Computed values

Crystal; Space group; Case; Method; Density of states within about 0.2 eV of the Fermi energy [states/eV per atom]; Fermi velocity averaged over the Fermi surface [10⁵ m/s]; ΔE vs. the undeformed cell [meV atom⁻¹]; Shearing stress [GPa]
B2 ruthenium aluminide; Pm-3m, cubic; +3% shear strain between [001] and [110]; HSE06; 0.622; 6.742; 4.966; 4.019